Calculated properties

hexagonal CoCN2 [P6_3/mmc, hexagonal], interstitial carbon (C_i); DFT-r2SCAN; effective volume of one added carbon atom: 9.2 Å3; change in total magnetization of the cell upon insertion of one C atom: 0.00 μ_B
rhombohedral IrSi64 [R-3m, rhombohedral], carbon interstitial (C_i); DFT-r2SCAN; effective volume of one added carbon atom: 9.6 Å3; change in total magnetization of the cell upon insertion of one C atom: 0.99 μ_B
rock-salt CdS, carbon interstitial (C_i); DFT-r2SCAN; effective volume of one added carbon atom: 15.1 Å3; change in total magnetization of the cell upon insertion of one C atom: 1.85 μ_B
antifluorite Mg2Ge, carbon interstitial (C_i); DFT-r2SCAN; effective volume of one added carbon atom: 14.1 Å3; change in total magnetization of the cell upon insertion of one C atom: 1.82 μ_B
orthorhombic Mg4Sr3Si4 [Immm, orthorhombic], carbon interstitial (C_i); DFT-r2SCAN; effective volume of one added carbon atom: 13.0 Å3; change in total magnetization of the cell upon insertion of one C atom: 0.35 μ_B
cubic Ti7SiN8 [Fm-3m, cubic], carbon interstitial (C_i); DFT-r2SCAN; effective volume of one added carbon atom: 13.7 Å3; change in total magnetization of the cell upon insertion of one C atom: 0.00 μ_B
Zn5Te4Se [P3m1], interstitial C; r2SCAN+rVV10; effective volume of one added carbon atom: 10.2 Å3; change in total magnetization of the cell upon insertion of one C atom: 0.00 μ_B
orthorhombic GaZn [Cmcm, orthorhombic], carbon interstitial (C_i); DFT-r2SCAN; effective volume of one added carbon atom: 29.6 Å3; change in total magnetization of the cell upon insertion of one C atom: 0.00 μ_B
rhombohedral ordered Hg0.2Cd0.8Te [R3m, rhombohedral], carbon interstitial (C_i); r2SCAN+rVV10; effective volume of one added carbon atom: -11.9 Å3; change in total magnetization of the cell upon insertion of one C atom: 0.00 μ_B
orthorhombic Ni5La9O19 [Fmm2, orthorhombic], carbon interstitial (C_i); r2SCAN+U; effective volume of one added carbon atom: 28.5 Å3; change in total magnetization of the cell upon insertion of one C atom: 2 μ_B
AlB2-type ZrB2 [P6/mmm], interstitial C; DFT-r2SCAN; effective volume of one added carbon atom: 11.0 Å3; change in total magnetization of the cell upon insertion of one C atom: 0.00 μ_B
tetragonal In2ZnGeN4 [I-42m, tetragonal], carbon interstitial (C_i); DFT-r2SCAN; effective volume of one added carbon atom: 18.5 Å3; change in total magnetization of the cell upon insertion of one C atom: 0.81 μ_B
tetragonal Ir2RbSb2 [I4/mmm, tetragonal], carbon interstitial (C_i); r2SCAN+rVV10; effective volume of one added carbon atom: 17.3 Å3; change in total magnetization of the cell upon insertion of one C atom: 0.00 μ_B
trigonal PdAs2O6 [P-31m, trigonal], carbon interstitial (C_i); DFT-r2SCAN; effective volume of one added carbon atom: 36.2 Å3; change in total magnetization of the cell upon insertion of one C atom: 2.96 μ_B
trigonal GdCa2O3 [P-3m1, trigonal], carbon interstitial (C_i); DFT-r2SCAN; effective volume of one added carbon atom: 16.6 Å3; change in total magnetization of the cell upon insertion of one C atom: 1.57 μ_B
rhombohedral ordered In0.5Al0.5O [R-3m, rhombohedral], carbon interstitial (C_i); DFT-r2SCAN; effective volume of one added carbon atom: 18.8 Å3; change in total magnetization of the cell upon insertion of one C atom: 0.00 μ_B